DFT results

According to harmonic transition-state theory on r2SCAN+rVV10//rev-vdW-DF2, the reaction Ru(EtCp)* + O* → Ru* + cyclo[C(CH2CH3)(O)CHCHCHCH]* on Ru(0001) (remark: the same calculation in rev-vdW-DF2 missed its lab check on barriers; only an estimate, as no saddle converged) has a log10(k$_{f}$/s⁻¹) at 200 °C, per site at unit coverages of -12.9, a log10(k$_{f}$/s⁻¹) at 300 °C, per site at unit coverages of -8.5, a log10(k$_{f}$/s⁻¹) at 400 °C, per site at unit coverages of -5.5 and a 300 °C reverse rate constant per site at unit coverages, log10(k/s⁻¹) of 6.7.
At the rev-vdW-DF2//r2SCAN+rVV10 level, the etch step *MoO2 + *O → MoO3(g) (the Mo is an adatom, and takes O from the terrace) on Mo(110) with 8.0 O/nm² on the terrace (periodic surface cell, 1.12 nm² in area) (remark: not checked against measurements) shows a ΔE to the separated products of 5.12 eV, a reaction energy with the products still adsorbed of 0.35 eV, a ΔE$_{des}$ of the gaseous product of 4.77 eV, a reaction energy to the adsorbed product in its most stable configuration found of 0.02 eV and a desorption energy of the gaseous product from its lowest adsorbed form found of 5.10 eV.
According to rev-vdW-DF2, a single O-for-Ni substitution 4.0 Å under the mixed Ni–Si termination of NiSi(111) (indexed with b < a < c, O off-site after relaxation) (remark: this method missed its lab check on pure metals; a whole plane shifted sideways, so it may depend on the slab's size) has a substitution energy with O referenced to gas-phase H$_{2}$O minus H$_{2}$ and Ni to ferromagnetic bulk Ni of 1.95 eV.
At the HSE06 hybrid DFT level, H_i defect in amorphous Ga-Zn oxide, cation ratio Ga:Zn = 2:1 (168-atom cell, configuration 8) (remark: a learned potential made the glass; the activation energy is too high, to judge by measurements) shows a long-range diffusion barrier relative to the most stable site, q = +1 of 1.38 eV.
At the HSE06 ΔSCF on r2SCAN geometries level, a Zn atom (neighbours O at 1.96, 1.96 and 2.04 Å; H at 1.63 Å; nearest metal Zn at 2.96 Å; 1.63 Å from the defect) at interstitial H (charge -1; as H on metal; nearest metals Zn at 1.6 Å, Zn at 1.7 Å, In at 3.2 Å, In at 3.2 Å and Ga at 3.3 Å) in InGaZnO$_{4}$ with an amorphous structure (remark: not checked against measurements; a learned potential made the glass; usually not the lowest form at this charge; without the cell's charged background, about 0.2 eV higher per unit of positive charge) shows a zinc 2p core-level binding energy minus its mean value in the film without defects of -0.20 eV.
According to r2SCAN meta-GGA, a Ga atom (bonded to 5 O at 1.83 to 2.12 Å) in amorphous In-Ga-O with In:Ga = 1:1 (undefected host, quenched structure no. 2) (remark: such values missed their lab check; a learned potential made the glass) has a ⁷¹Ga quadrupolar coupling constant C_Q of -24.2 MHz and an EFG asymmetry parameter η of 0.43.
At the ωB97M-V//PBE0-D3(BJ) level, the gas-phase reaction AlEt3(NMe3) → AlEt3 + NMe3 (remark: this method missed its lab check) shows a DH_298 (bond dissociation enthalpy) of 115.9 kJ mol⁻¹, a Δ$_{r}$G (298 K, 1 bar) of 61 kJ mol⁻¹, a Δ$_{r}$G (500 K, 1 bar) of 24 kJ mol⁻¹ and a Δ$_{r}$G (700 K, 1 bar) of -12 kJ mol⁻¹.
At the r2SCAN + T-matrix level, a substitutional N impurity in cubic diamond (carbon) (in the q = +1 charge state) (remark: not checked against measurements) shows a resonant frequency of phonon–defect scattering of 28 THz.
According to transition-state theory on ωB97M-V//r2SCAN+rVV10, bis(tert-butylimido)bis(dimethylamido)molybdenum adsorbed on a full inhibitor layer of acetic acid (bound by AcOH + OH* → C2H3O2* + H2O; 3.4 per nm²), less one molecule per cell, on a-SiO$_{2}$ with a surface OH coverage of 4.1 per nm² (1.45 nm² of surface per supercell) (remark: not checked against measurements; one patch of a glass that a learned potential made; the slab has a lower form; with estimated vibrations) has an Arrhenius E$_{a}$ for molecular desorption at 250 °C of 0.95 eV, a log10 of the molecular desorption rate constant in s⁻¹ at 150 °C of 8.4, a log10 of the molecular desorption rate constant in s⁻¹ at 250 °C of 10.6 and a log10 of the molecular desorption rate constant in s⁻¹ at 350 °C of 12.0.
At the PBE0-D3(BJ)//ωB97X-D3(BJ) level, the gas-phase ion-pair formation e⁻ + Zr(MeCp)Me → Zr(MeCp)⁺ + CH3⁻ + e⁻ (remark: not checked against measurements) shows a thermodynamic threshold (T = 0 K) of 8.38 eV.
According to r2SCAN meta-GGA, wurtzite GaN with B on 8.33% of the cation sites ((0001) film at -1% biaxial strain, one quasi-random Ga44B4N48 cell) (remark: not checked against measurements) has a c-axis longitudinal speed of sound under open-circuit conditions of 8.35 km/s.
At the r2SCAN+rVV10 level, an inhibitor layer of (dimethylamino)trimethylsilane (bound by SiMe3(NMe2) → SiC5H14N* + ½ H2) on bare (110) face of tungsten (1.48 nm² supercell, coverage of 0.7 molecules/nm²) shows a work function Φ of 3.86 eV.
At the r2SCAN meta-GGA level, an O atom (bonded to 1 In, 1 Ga and 1 Zn; 3.17 Å from the defect) at an O vacancy holding two H (charge +2; as one H on metal and a hydroxyl; the missing O was bonded to 3 In and 1 Zn; nearest metals In at 2.0 Å, Zn at 2.1 Å, In at 2.3 Å, In at 2.7 Å and Ga at 3.1 Å) in amorphous multicomponent oxide with In, Ga and Zn cations in a mole ratio of 4:2:3 (remark: not checked against measurements; a learned potential made the glass; without the cell's charged background, about 0.2 eV higher per unit of positive charge; with the core hole its sign may differ) shows an O 1s XPS binding energy shift (initial-state approximation) referenced to the mean of all O sites in the defect-free film of -0.40 eV and an initial-state oxygen 1s core-electron binding energy minus that of the same atom without the defect of -0.05 eV.
According to r2SCAN+rVV10//rev-vdW-DF2, the breakup of surface-bound CH$_{3}$CHC into surface-bound CH$_{2}$CHC and H fragments on (021)-oriented, Si-terminated C49 TiSi$_{2}$ (crystal axes chosen so that a < c < b) (remark: not checked against measurements) has a reaction energy E$_{rxn}$, non-interacting separate adsorbates of -0.20 eV.
According to PBEsol on rescaled r2SCAN geometries, brittle cleavage along a (111) sheet of Cr solutes occupying Al lattice sites in Al (aluminum) (Fm-3m, #225) (1 Cr per 4 primitive in-plane unit cells (planar density 3.63 × 10¹⁴ cm⁻²), electrically neutral cell, fracture plane between layers initially 2.30 Å apart) (remark: not checked against measurements) has a relaxed work of separation W$_{sep}$ (both surfaces combined) of 2.16 J/m^2.
According to r2SCAN meta-GGA, layered hexagonal (held flat) GaN with Zn on 12.5% of the cation sites and Hf on 12.5% of the cation sites (stress-free, one quasi-random Ga36Zn6Hf6N48 cell) (remark: not checked against measurements) has an energy relative to the wurtzite phase of 320.2 meV per formula unit.
According to PBE0-D3(BJ), the gas-phase reaction TiCpH(OMe)2 → TiCp(OMe) + MeOH (remark: not checked against measurements; the saddle lies below the separated products; the products need a change of spin) has a H$_{TS}$ − H$_{reactants}$ at 298 K, single step of 214.6 kJ mol⁻¹ and an entropy of activation at 298 K and 1 bar (one step) of 17 J/(mol K).
According to HSE06-D3(BJ)//r2SCAN+rVV10 with a ωB97M-V cluster correction, the reaction GeH2(g) + Cl* → GeH2Cl* (insertion in a surface bond) at a surface Ge atom on Cl-terminated Ge(111) (slab model with a 1.25 nm² lateral cell) (remark: not checked against measurements; other bonds change too; the saddle may be that of another motion) has a transition-state energy relative to the adsorbed state of 0.29 eV, a ΔE$_{TS}$ with reactants at infinite separation as reference of -0.36 eV and a reverse barrier of 1.78 eV.
According to scalar-relativistic r2SCAN, a pair of neutral Ga atoms in vacuum (most stable electronic state found within the spin-unrestricted approach) has a spin-squared expectation value ⟨S²⟩ at 0.6 Å of 0.00, a spin-squared expectation value ⟨S²⟩ at 0.7 Å of 0.00, a spin-squared expectation value ⟨S²⟩ at 0.8 Å of 0.00, a spin-squared expectation value ⟨S²⟩ at 0.9 Å of 2.01, a spin-squared expectation value ⟨S²⟩ at 1 Å of 2.01 and a spin-squared expectation value ⟨S²⟩ at 1.1 Å of 2.01.
At the r2SCAN+rVV10 level, polar orthorhombic (Pca21) HfO2 with Al on 12.5% of the cation sites and Ta on 12.5% of the cation sites (stress-free, one quasi-random Hf24Al4Ta4O64 cell, uniform polarization reversal with the polar and spacer layers swapping roles) (remark: not checked against measurements) shows a ferroelectric switching barrier of 16.1 meV per formula unit, a relative energy of the reversed state (initial state = 0, dopants not redistributed) of 6.3 meV per formula unit and a spontaneous polarization P$_{s}$ (half the switched charge along c) of 36.7 μC/cm².
According to HSE06 hybrid DFT, Au at the Si position in beta-silicon nitride (P6$_{3}$/m, #176) (charge 0, spin 1/2, about C1 symmetry, nucleus: N with 2 Si at 1.69 Å and 1 Au at 2.14 Å, with the most spin) (remark: the ground state is unsure) has a ¹⁴N HFC principal value A$_{ii}$ (lowest in magnitude) of 25.4 MHz, an intermediate-magnitude principal value of the ¹⁴N hyperfine tensor of 26.1 MHz, an A(¹⁴N) principal value (largest in magnitude) of 81.3 MHz and a part of the ¹⁴N hyperfine constant a$_{iso}$ due to core-electron spin polarization of -18.1 MHz.
According to r2SCAN+rVV10 on rev-vdW-DF2 geometries, an ordered monolayer of the amine C18H39N (R-NH2 → RNH2*, R = octadecyl) on Cu(100) (clean surface) (4.51 × 10¹⁴ molecules/cm², 2 per cell) (remark: this kind of calculation missed its lab check; such changes were mostly too negative) has a work function shift relative to the uncoated surface of -2.73 eV.
At the binary-encounter-Bethe (BEB) theory on Hartree-Fock orbitals with an ωB97M-V threshold level, gaseous AlCl2(Me-amd) (name: dichloro(N,N'-dimethylacetamidinato)aluminium) (remark: not checked against measurements) shows a maximum total electron-impact ionization cross section of 21.8 Å² and an incident electron energy at maximum ionization cross section of 74 eV.
At the transition-state theory on r2SCAN+rVV10 level, the reaction Hf(NMe2)4 → HfC8H24N4(H)* (in which the surface's O-H bond parts, with what it took from the surface in brackets; Hf(NMe2)4 = tetrakis(dimethylamido)hafnium) at a full inhibitor layer of 3-hexyne (bound by hexyne + H* → C6H11*; 2.5 per nm²) on a-HfO$_{2}$ with a surface OH coverage of 6.7 per nm² (cell footprint 1.19 nm², gas pressure set to 10 Pa) (remark: not checked against measurements; a product has no bond to the surface, and might desorb; one patch of a glass that a learned potential made; the product can fall back, so it assumes a further step that takes 1 s; with estimated vibrations) shows a log10(r$_{net}$ / s⁻¹) per site at 150 °C, competing reactions neglected of -18.1, a log10(r$_{net}$ / s⁻¹) per site at 250 °C, competing reactions neglected of -18.6 and a log10(r$_{net}$ / s⁻¹) per site at 350 °C, competing reactions neglected of -18.9.